Computed values

According to PBEsol on rescaled r²SCAN geometries, a free-standing 1.12 nm thick (110) film of Mo (Im-3m) (5 atomic layers, with 7.1 Cl atoms/nm² adsorbed in an ordered layer on the top face, 300 K, current along [1-1-1]) (remark: not checked against measurements; the adsorbed atoms are so close that they probably repel and overlap) has a ballistic conductance normalised to width of 14.8 G₀/nm, a ballistic conductance normalised to cross-sectional area of 1.04 ×10¹⁵ S/m², a conductance per unit cross section relative to bulk in the ballistic limit of 0.804, an electrical conductivity normalized to the bulk value for the same constant relaxation time of 0.545 and a fraction of the adsorbate-free film's ballistic conductance along the same lattice direction of 0.730.
At the PBEsol + non-self-consistent spin-orbit coupling on rescaled r²SCAN geometries level, a freestanding 1.12 nm (10-10) film of molybdenum monophosphide (No. 187) (8 atomic layers thick, different top and bottom surfaces, ordered adsorption of N (9.7 atoms/nm²) on the P-terminated top only, conduction along [0001] at 300 K) (remark: not checked against measurements) shows a width-normalised ballistic conductance for a chemical potential shift of -0.2 eV of 10.5 G₀/nm, a width-normalised ballistic conductance for a chemical potential shift of -0.1 eV of 10.5 G₀/nm, a width-normalised ballistic conductance for a chemical potential shift of +0.1 eV of 9.38 G₀/nm and a width-normalised ballistic conductance for a chemical potential shift of +0.2 eV of 8.95 G₀/nm.
At the PBEsol on rescaled r²SCAN geometries level, a freestanding 0.72 nm (110) film of scandium trialuminide (No. 221) (5 atomic layers, Al-terminated on both sides, T = 300 K, transport along [001]) (remark: not checked against measurements) shows a width-normalised ballistic conductance for a chemical potential shift of -0.2 eV of 6.37 G₀/nm, a width-normalised ballistic conductance for a chemical potential shift of -0.1 eV of 7.46 G₀/nm, a width-normalised ballistic conductance for a chemical potential shift of +0.1 eV of 7.99 G₀/nm and a width-normalised ballistic conductance for a chemical potential shift of +0.2 eV of 7.96 G₀/nm.
According to RPBE on rescaled r²SCAN geometries, a freestanding 0.78 nm (111) film of ruthenium monoaluminide (No. 221) (9 atomic layers, Al-terminated on both sides, ordered O adlayer of 6.5 atoms/nm² on the top surface, T = 300 K, transport along [10-1]) (remark: not checked against measurements) has a ballistic conductance normalised to width of 4.37 G₀/nm, a ballistic conductance normalised to cross-sectional area of 0.431 ×10¹⁵ S/m², a conductance per unit cross section relative to bulk in the ballistic limit of 0.325, an electrical conductivity normalized to the bulk value for the same constant relaxation time of 0.126 and a fraction of the adsorbate-free film's ballistic conductance along the same lattice direction of 0.854.
According to RPBE on rescaled r²SCAN geometries, a freestanding 1.84 nm (111) film of cobalt disilicide (No. 225) ([1-21] transport at 300 K, 18 atomic layers, two Si-terminated surfaces with an as-cut outer Si–Co interlayer distance of 0.77 Å) (remark: not checked against measurements) has a ballistic conductance normalised to width of 19.1 G₀/nm, a ballistic conductance normalised to cross-sectional area of 0.795 ×10¹⁵ S/m², a conductance per unit cross section relative to bulk in the ballistic limit of 0.997 and an electrical conductivity normalized to the bulk value for the same constant relaxation time of 0.759.
According to RPBE on rescaled r²SCAN geometries, a freestanding 2.98 nm (100) film of elemental tantalum (No. 229) (conduction along [011] at 300 K, 18 atomic planes thick) (remark: not checked against measurements) has a width-normalised ballistic conductance for a chemical potential shift of -0.2 eV of 57.7 G₀/nm, a width-normalised ballistic conductance for a chemical potential shift of -0.1 eV of 53.7 G₀/nm, a width-normalised ballistic conductance for a chemical potential shift of +0.1 eV of 45.0 G₀/nm and a width-normalised ballistic conductance for a chemical potential shift of +0.2 eV of 41.7 G₀/nm.
At the DFT-r2SCAN level, a free-standing 1.13 nm thick (111) film of PtAl (P213) (16 atomic layers, unlike faces with the top one Pt-terminated and cut 0.87 Å above the next Al layer, 300 K, current along [10-1]) (remark: not checked against measurements) shows a ballistic conductance normalised to width of 3.04 G₀/nm, a ballistic conductance normalised to cross-sectional area of 0.209 ×10¹⁵ S/m², a conductance per unit cross section relative to bulk in the ballistic limit of 1.07 and an electrical conductivity normalized to the bulk value for the same constant relaxation time of 0.576.
According to PBEsol on rescaled r²SCAN geometries, a free-standing 0.78 nm thick (111) film of IrAl (Pm-3m) (9 atomic layers, both faces Al-terminated, 300 K, current along [10-1]) (remark: not checked against measurements) has a width-normalised ballistic conductance for a chemical potential shift of -0.2 eV of 6.82 G₀/nm, a width-normalised ballistic conductance for a chemical potential shift of -0.1 eV of 6.57 G₀/nm, a width-normalised ballistic conductance for a chemical potential shift of +0.1 eV of 5.88 G₀/nm and a width-normalised ballistic conductance for a chemical potential shift of +0.2 eV of 6.03 G₀/nm.